Computed values

1. Li2HgSnSe4 (lithium mercury tin selenide) in I-42m: r²SCAN+rVV10 average Li Bader charge 0.88 e, average Hg Bader charge 0.44 e, average Sn Bader charge 1.32 e, average Se Bader charge -0.88 e
2. intermetallic Sr2Pt2In3 in C2/m: DFT-r2SCAN average Sr Bader charge 1.35 e, average Pt Bader charge -1.47 e, average In Bader charge 0.08 e
3. intermetallic PtAuGa in Imm2: DFT-r2SCAN average Pt Bader charge -0.62 e, average Au Bader charge -0.24 e, average Ga Bader charge 0.86 e
4. Cs3TlW2S8 (cesium thallium tungsten sulfide) in P-3m1: r²SCAN+rVV10 average Cs Bader charge 0.85 e, average Tl Bader charge 0.66 e, average W Bader charge 1.84 e, average S Bader charge -0.86 e
5. NaBeMnSe3 (sodium beryllium manganese selenide) in Cmcm: DFT-r2SCAN average Na Bader charge 0.87 e, average Be Bader charge 1.64 e, average Mn Bader charge 1.21 e, average Se Bader charge -1.24 e
6. K5TlBr6 in C2/m: r²SCAN+rVV10 average K Bader charge 0.84 e, average Tl Bader charge 0.66 e, average Br Bader charge -0.81 e
7. InIBr4 in C2/c: r²SCAN+rVV10 average In Bader charge 1.51 e, average I Bader charge 0.24 e, average Br Bader charge -0.44 e
8. LiSbP4O12 in C2/c: DFT-r2SCAN average Li Bader charge 0.91 e, average Sb Bader charge 2.24 e, average P Bader charge 3.88 e, average O Bader charge -1.56 e